Calculated properties

Calculations on ZnHfO3 in R-3 with WC yield a calculated electronic band gap of 3.9 eV.
With TM, we obtain for LaTlInYSe4 in P2/m a calculated electronic band gap of 0.8 eV.
With HSE, we obtain for FePt6Pd in Pmm2 (on the lattice of FeCo6Pd) a calculated electronic band gap of 0.0 eV.
Calculations on CaSnSb2O8 in Cmmm with r²SCAN yield a calculated electronic band gap of 1.4 eV.
Calculations on Mn2Ti2CSi2 in I4/mmm with HSE yield a calculated electronic band gap of 0.0 eV.
With optB86b-vdW, we obtain for Ta3RhFe2Al3 in P-62m (lattice fixed to that of Hf3RhFe2Al3) a calculated electronic band gap of 0.0 eV.
Calculations on TiMnPd6 in P4/mmm with HSE12s yield a calculated electronic band gap of 0.0 eV.
With HSE, we obtain for CaRuC in P4/nmm (under 1.5 GPa) a calculated electronic band gap of 0.0 eV.
Calculations on α-Y2Si2O7 in P-1 (+1% uniaxial strain along [001], other dimensions held) with HSE yield a calculated electronic band gap of 6.5 eV.
Calculations on C4H5F3O3 in P-1 (under 6 GPa) with r2SCAN+D4 yield a calculated electronic band gap of 5.3 eV.
With r²SCAN, we obtain for PtNi2Ge4 in R-3m a calculated electronic band gap of 0.0 eV.
Calculations on Si2SO3 in C2 (C2 site ordering, fraction of unlike pairs = 54%) with evGW@r2SCAN yield a calculated electronic band gap of 8.4 eV.
Experiment gives PtSe2 (1T, P-3m1) a band gap of 0.62 eV (film, bilayer, scanning tunneling spectroscopy). Calculations on PtSe2 in P2_1/c with r2SCAN+rVV10 yield a calculated electronic band gap of 1.3 eV.
Calculations on La2Si2O7 in C2/m with AM05 yield a calculated electronic band gap of 4.7 eV.
Calculations on ScAg3As2O8 in C2/m (+2.4% biaxial strain in the (100) plane) with DD-PBE0 yield a calculated electronic band gap of 3.1 eV.
With HSE, we obtain for InGaAl2N3P in Cm a calculated electronic band gap of 0.6 eV.